First-principles data

At the r2SCAN meta-GGA level, the complex formed by a substitutional Pt impurity and a substitutional C impurity in silicon-I (q = -1, point group Cs, approximately C_3v) shows a mean distance from C to 3 Si neighbours (for the defect's C, 64-site cell, one k-point) of 1.939 Å and a net spin moment of 1 μB.